Within DD-r²SCAN, Y at the Zr position next to F at the O position in baddeleyite (ZrO2) (most stable geometry for each charge state) (remark: the supercell may bias an open shell's anisotropy; unreliable, as a carrier is only weakly bound; not checked against measurements) is found to have a change in formation energy per unit tensile biaxial strain in the (001) plane for charge state -1 with the Fermi level at the valence band maximum of -139 meV/% and a slope of defect formation energy vs. tensile strain, uniaxial stress along [100], charge -1, Fermi level at the valence band edge of -106 meV/%.
The reaction In* + 3 F* + 3 Hdmae(g) → In vacancy + In(dmae)3(g) + 3 HF(g) (dmae = 2-dimethylaminoethoxide) at a top In atom (originally bonded to 3 O and 3 F) on fluorinated bixbyite In2O3(111), with 3.4 F per nm² (1.78 nm² cell) was studied in RPBE//r²SCAN+rVV10 (remark: r2SCAN+rVV10 missed its lab check on which materials etch), where its overall reaction energy per atom removed equals 4.48 eV.
The etch reaction LaCl3(s) + 2 H2(g) → LaH2Cl(g) + 2 HCl(g) of LaCl3(s) (P63/m) was studied in RPBE//r²SCAN+rVV10 (remark: only r2SCAN+rVV10 has a lab check's verdict), where its overall reaction energy per atom removed equals 6.17 eV.
Y at the Zr position next to W at the Hf position in ordered Hf0.5Zr0.5O2 (No. 7) (polar orthorhombic phase, Hf and Zr in alternate (001) planes, charge -1, spin 1, about C1 symmetry, nucleus: Zr with 7 O at 2.04 to 2.25 Å, 3.44 Å from the atom with the most spin) was studied in PBEsol on HSE06 geometries, where its ∫(ρ↑ − ρ↓) dV over the atom's Voronoi cell equals 0.010 electrons.
Within HSE06 on r²SCAN geometries, an O atom (bonded to 3 In at 2.04 to 2.15 Å) in amorphous In-Ga-Zn oxide (In:Ga:Zn = 10:1:1) (defect-free, quenched sample 7) (remark: such values missed their lab check; a learned potential made the glass) is found to have a ¹⁷O quadrupole coupling constant (C_Q) of 5.87 MHz.
the second reaction intermediate for cleavage of the Si–N bond in Si(NH2)(OH)2-NHSiH3 (silicon nitride cluster model) by H2F3⁻ in aqueous solution (3 further explicit waters, etchant at 1 mol/L, associative path; at this point: adduct) was studied in ωB97M-V/SMD//B3LYP-D4, where its Si–N(leaving group) Wiberg bond index equals 0.47, its IAO partial charge of the central Si equals 1.88 e, its intrinsic atomic orbital (IAO) charge of the departing nitrogen equals -0.96 e and its Wiberg bond order of the new Si–F bond equals 0.56.
Within transition-state theory with Eckart tunneling on ωB97M-V//ωB97X-D3(BJ), the gas-phase silylation Ru(acac)2(CO)2 + SiH2Cl2 → Ru(SiHCl2)(acac)(CO)2 + Hacac (Hacac: acetylacetone (enol), acac: acetylacetonate) (remark: not checked against measurements; part of the path wasn't followed, so the barrier may be higher) is found to have a decadic logarithm of the reaction rate constant in cm³ per molecule per second at 100 °C in the high-pressure limit of -27.4, a decadic logarithm of the reaction rate constant in cm³ per molecule per second at 200 °C in the high-pressure limit of -24.9, a decadic logarithm of the reaction rate constant in cm³ per molecule per second at 300 °C in the high-pressure limit of -23.2 and a decadic logarithm of the reaction rate constant in cm³ per molecule per second at 400 °C in the high-pressure limit of -22.0.
Within rev-vdW-DF2, the reaction C2H5* → C2H4* + H* on Al-terminated Al3Ta(110) precovered with 4.3 C2H5 per nm² (surface cell area 1.4 nm²) (remark: this method missed its lab check on clean surfaces' barriers) is found to have an Ea from the adsorbed reactant of 1.12 eV and a reverse barrier height, Eb,rev, from products at infinite separation on the surface of 0.74 eV.
Within optB86b-vdW on r²SCAN geometries, vacancy-mediated Pt diffusion in molybdenum silicide Mo3Si (No. 223) (substitutional on the Mo site, paired with V_Mo) (remark: the same calculation in r2SCAN missed its lab check; an upper bound) is found to have a diffusion activation energy at constant vacancy concentration of 1.63 eV.
Within r²SCAN+rVV10, a shorted capacitor of wurtzite Al0.67Sc0.33N (0001) between Al(111) electrodes (8 cation planes thick, ordered alloy with zigzag chains of the rarer cation, fcc Al strained to fit the film, abrupt single-domain model, polarized from bottom to top, with one N moved from the film's outermost layer into the electrode at the bottom interface, one per 55 Å², neutral cell, planes counted from the interface that the polarization points away from) (remark: not checked against measurements; an electrode reconstructed) is found to have an average Bader charge of the cations in cation plane 7 of 2.23 e and an average Bader charge of the cations in cation plane 8 of 2.05 e.
Within ωB97M-V/C-PCM//B3LYP-D4, Si–O bond cleavage in SiF3-OHf(OH)3 (hafnium silicate cluster model) by OH⁻ in aqueous solution (with 3 extra explicit water molecules and 1 M etchant, via an associative route) (remark: this method missed its lab check; the metal has fewer neighbors than in many solids, so may react far more easily than its film; the metal may hold too few waters; forms with a further bridge, which can be much lower, were left out) is found to have an overall free-energy barrier ΔG‡ (25 °C, largest climb from the reactants or any earlier minimum) of 45.9 kJ mol⁻¹ and a lg(k/s⁻¹) per bond from Eyring theory at 25 °C and c(etchant) = 1 mol/L of 4.7.
An oxygen–hafnium divacancy in monoclinic HfO2 (3-fold Hf-coordinated O site, mean distance 2.08 Å, total magnetic moment 0 μB for q = 0 and 1 μB for q = -1, metastable configuration for q = 0) was studied in HSE06 (remark: one charge is never the lowest (negative U); the carrier changes its orbital on the way; one vibration describes it poorly; the host also self-traps holes; such barriers missed their lab check, and real ones can be far lower), where its classical hole capture barrier at charge -1 from the configuration coordinate diagram equals 0.51 eV.
Within HISS, oxygen interstitial close to the amorphous Al2O3/amorphous SiO2 interface (in amorphous Al2O3, 2.6 Å from interface 1, coordinated by 1 Al and 1 Si in charge state +1 and by 1 Al and 1 Si in charge state -2) (remark: one site in one model; shallow levels aren't counted; includes a wider rearrangement of the stack; the defect moves or rebonds away from this site; its depth differs with its charge) is found to have a most stable defect charge state with the Fermi energy at the amorphous Al2O3 valence-band edge of 1 e and a stable charge state at the CBM of amorphous Al2O3 of -2 e.
an O vacancy in amorphous In-Sc oxide (In:Sc = 5:1) (mean over 3 sites with 4 In around the O site) was studied in HSE06 (remark: a learned potential made the glass; probably too shallow; leaves out levels buried in the valence band), where its occupied KS defect level relative to the CBM, charge state 0 equals -1.09 eV.
The etch step (*N)2(*NH)Si(NH2) + HF(g) → (*N)(*NH)SiF(NH2) + *NH (HF breaking the Si-N back bond (to *N)) on amorphous Si3N4 with 4.3 NH2 and 4.3 NH per nm² (at the Si that starts bonded to N at 1.71, N at 1.71, N at 1.81 and N at 1.85 Å, whose 1.85 Å bond breaks, 1.16 nm² cell) was studied in r²SCAN+rVV10 (remark: one patch of a glass that a learned potential made; one site of one small amorphous model; the surface is metastable, as it has a lower form), where its ΔZPE‡ (relative to the adsorbed state) equals 0.03 eV, its zero-point energy correction to the TS energy with respect to the isolated reactants equals 0.10 eV and its zero-point contribution to the adsorption energy of the reactant equals 0.08 eV.
An O vacancy (charge +2; 5.2 Å into the amorphous SiO2 from the interface; nearest its centre are Si at 2.2 Å, O at 2.2 Å and O at 2.3 Å) in a stack of SiO2 on Si3N4 was studied in PBEsol on HSE06 geometries (remark: atoms' shifts narrowly missed their lab check; one small model of the interface), where its defect-induced initial-state ΔEB(Si 2p) for one atom at a distance of 3.8 Å from the defect center equals 1.56 eV, its defect-induced initial-state ΔEB(O 1s) for one atom at a distance of 3.9 Å from the defect center equals 0.98 eV, its defect-induced initial-state ΔEB(Si 2p) for one atom at a distance of 4.0 Å from the defect center equals 1.36 eV, its defect-induced initial-state ΔEB(Si 2p) for one atom at a distance of 4.1 Å from the defect center equals 0.90 eV and its defect-induced initial-state ΔEB(O 1s) for one atom at a distance of 4.2 Å from the defect center equals 0.81 eV.
A H interstitial defect next to Zn at the Ga position in zinc-blende GaP (No. 216) (charge 0, atom: P with 1 Zn at 2.29 Å and 3 Ga at 2.34 to 2.35 Å, 2.3 Å from the defect) was studied in r2SCAN, where its net Bader charge on P in the ground state equals -0.81 e and its change in P Bader charge relative to the perfect crystal equals -0.01 e.
a defect-free freestanding 1H-WS2 monolayer with one H atom on it (at the transition state for permeation) was studied in r²SCAN+rVV10 (remark: bonds of the sheet break open), where its distance from the centre plane of the sheet equals 0.85 angstrom, its Bader effective charge of H equals -0.22 e, its H magnetic moment integrated in the PAW sphere equals 0.02 μB, its shortest distance between the guest H and the S atoms of the sheet equals 1.74 angstrom, its shortest distance between the guest H and the W atoms of the sheet equals 1.80 angstrom and its largest sheet-atom displacement equals 0.44 angstrom.
the reaction Ru(dmbd)(CO)3* → Ru(CH3C(CH2)C(CH2)CH2)(CO)3* + H* on Ru(10-15) precovered with 11.8 H per nm² (1.69 nm² cell, dmbd: 2,3-dimethylbutadiene) was studied in optB88-vdW//rev-vdW-DF2 (remark: the same calculation in rev-vdW-DF2 missed its lab check on clean surfaces' barriers), where its apparent activation energy relative to the gas-phase reactant equals -0.75 eV.
A Pt substitutional next to a Ge substitutional in diamond cubic Si (net spin moment: 0 μB for charge 0, 1 μB for charge -1) was studied in DD-r²SCAN (remark: the spin is unsure; the pair isn't bound at some charges; the carrier changes its orbital on the way; from an extrapolated curve; such barriers missed their lab check, and real ones can be far lower), where its classical barrier to electron trapping by the defect in charge state 0, from configuration-coordinate curves equals 0.03 eV.
Within HSE06 ΔSCF on r²SCAN+rVV10 geometries, a C atom (in C9H24N3Zr; bonded to 3 H and C; one of 3 alike) of the adsorbed product of the step O-H* + Zr(NEtMe)4 → O-Zr(NEtMe)3* + HNEtMe on La2O3(0001) (hexagonal, hydroxylated, 10.0 OH/nm²) (at a coverage of 0.83/nm²) (remark: its lab check passed, but had no case like this; one of several forms of this termination; the surface is metastable, as it has a lower form; the product may have lower forms; a little less sure, as it converged slowly) is found to have a BE(C 1s) relative to E_vac of the surface prior to adsorption (single-line experimental calibration) of 288.87 eV.
Within rev-vdW-DF2, SiH3CH3 adsorbed on the silicon-terminated (112) face of tetragonal MoSi2 already carrying 16.9 silicon adatoms per square nanometer (surface cell area 1.24 nm²) (remark: the surface itself rearranges; the layer rearranges into a lower form than its reference; the layer has a lower arrangement that the search missed) is found to have a carbon–hydrogen bond length in the adsorbate of 1.10 angstrom, a carbon–silicon bond length in the adsorbate of 1.88 angstrom and a longest Si-H bond length in the adsorbate of 1.50 angstrom.
An Ag interstitial defect in α-quartz GeO2 (No. 152) (under the most favourable growth conditions for the dopant, Δμ_Ag = 0 eV relative to the elemental phase) was studied in r²SCAN with HSE06 band edges (remark: a lower state may be missing; not checked against measurements), where its formation energy E_f of the defect with charge +1 for a Fermi level at the top of the valence band equals -1.88 eV and its E_form (EF at midgap) equals 0.86 eV.
Within r2SCAN, Mo diffusing interstitially in tantalum nitride Ta5N6 (No. 193) is found to have a q_Bader(Mo) at the transition state of 1.37 e, a m_Mo at the TS of 1.38 μB, a saddle-point relaxation volume of 12.3 Å3 and a closest Mo-N contact in the saddle-point configuration of 1.96 angstrom.